First-principles data

amorphous SiO2 with 4.1 OH per nm², reaction O-[C8H11O2Si]* + Ru(EtCp)2 → O-Ru(EtCp)* + [C8H11O2Si]EtCp (Ru(EtCp)2 = bis(ethylcyclopentadienyl)ruthenium) at a full inhibitor layer of trimethoxy(phenyl)silane (bound by SiPh(OMe)3 + H* → SiC8H11O2* + CH4O; 2.1 per nm²), less one molecule per cell,, 1.45 nm² cell, gas at 10 Pa
functional: transition-state theory on optB88-vdW//r2SCAN+rVV10
remark: not checked against measurements; a higher saddle may lie on the way; from a constrained structure, not a true saddle; one patch of a glass that a learned potential made; the reference layer relaxed to a lower form; the slab has a lower form; with estimated vibrations
log10 of the rate constant of the reaction from the adsorbed state in s⁻¹ (250 °C): -30.7